Q: What does PBEsol give for W2VTi in Cmmm, orthorhombic?
A: The V/N is 15.0 A^3/atom.